1. ThSi (thorium monosilicide) in Fm-3m, cubic: DFT (PBEsol) magnetic moment 0.00 μB per atom
2. Ni3B in Pnma: r2SCAN+rVV10 magnetic moment 0.00 μB per atom
3. HgCdBe3Se5 in P2_1, monoclinic: r2SCAN+rVV10 magnetic moment 0.00 μB per atom
4. Ba4HfN4 in P-1, triclinic: DFT (r2SCAN) magnetic moment 0.00 μB per atom
5. Be3BN3 in P63/mmc: DFT (r2SCAN) magnetic moment 0.00 μB per atom
6. ZnGe2Se3 in Pmmn: DFT (r2SCAN) magnetic moment 0.00 μB per atom
7. Al2CS in C222, orthorhombic: DFT (r2SCAN) magnetic moment 0.00 μB per atom
8. Pt2Cu3 in R-3m, rhombohedral: DFT (r2SCAN) magnetic moment 0.00 μB per atom
9. Ni5BeB2 in I4/mcm, tetragonal: DFT (r2SCAN) magnetic moment 0.00 μB per atom
10. NaCaHO in P4/nmm: r2SCAN+rVV10 magnetic moment 0.00 μB per atom
11. GeSe2 (germanium diselenide) in P-3m1, trigonal: r2SCAN+D4 magnetic moment 0.00 μB per atom
12. La5Ni2Ga2Si4ClF in R3m: r2SCAN+rVV10 magnetic moment 0.00 μB per atom